crystal, symmetry, case, functional, remark, net magnetization [Bohr magnetons per atom], experiment
CoRu₂, "P-3m1, #164", -, RPBE, -, 0.45, -
MnCrTe₂, "Imm2, #44", -, GGA-PBE, -, 1.96, -
MnBe₃NaF₉, "P-6c2, #188", -, r²SCAN, -, 0.36, -
Fe₂₁Gd₂B₆, "Fm-3m, #225", -, PBE+U, -, 0.99, -
CrTiC₂, "P4/mmm, #123", -, GGA-PBE, not the ground state, 0.33, -
A15-type V₃Ge, -, with the lattice vectors of V₃Si, GGA-PBEsol, -, 0.00, -
Co₁₂Hf₂P₇, "P-6, #174", in the ferromagnetic phase, GGA-PBEsol, -, 0.19, -
RuIrCu2Al5, Pmm2, -, GGA-PBEsol, -, 0.07, -
FeZrH₂, "Cmcm, #63", -, GGA-PBEsol, -, 0.00, -
BiPtDy, "F-43m, #216", -, r²SCAN, -, 1.63, -
Au₄Co₄YLaAs₄, "Pm, #6", -, PW91, -, 0.13, -
FeBiSc₂O₆, "R3, #146", "(11-20) biaxial strain, ε = +1.5%", LDA, -, 0.50, -
Ti₂NbHfO₈, "Pm, #6", sheared by +3.6% between the [100] and [010] axes, GGA-PBE, -, 0.06, -
Mg2Co3O5, Imm2, -, GGA-PBEsol, -, 0.89, -
TiCrPSb, "P3m1, #156", under 2 GPa, rSCAN, -, 0.72, -
NiCO3, R-3c, -, PBE+U, -, 0.00, -
V₂Cd₂CaO₇, "Cmc2₁, #36", -, PBE+U, -, 0.00, -
γ′-AlNi₃, "Pm-3m, #221", -, LDA, -, 0.14, saturation moment per atom 0.0575 μB (L12)
CrLaGe₂, "Cmcm, #63", sheared by +1.12% between the [100] and [001] axes, GGA-PBEsol, -, 0.83, -
V₂BiGdO₈, "I-4m2, #119", -, HSE, -, 0.58, -
ZrVZn, P-62c, -, GGA-PBE, -, 0.00, -
AlInFe₄B₄, "Cmmm, #65", -, AM05, not the ground state, 0.52, -
NbMnO₄, "Cmmm, #65", -, LDA (VWN), not the ground state, 0.66, -
α-Fe, -, -, RPBE, -, 2.25, saturation moment per atom 2.21 μB (0 K)